Computed values

Q: What does PBEsol give for the Ge–vacancy pair moving on the Ta sublattice in theta-tantalum(III) nitride (path: the lowest for long-range travel within one plane) (remark: a rival form or path lies close; not checked against measurements)?
A: The migration volume (positive if pressure raises the barrier) is 3.4 Å³, the slope of the migration barrier with tensile biaxial strain in the (001) plane is -127 meV/%, the slope of the migration barrier with tensile strain under uniaxial stress along [100] (minimum over orientations) is -73 meV/% and the slope of the migration barrier with tensile strain under uniaxial stress along [100] (maximum over orientations) is 11 meV/%.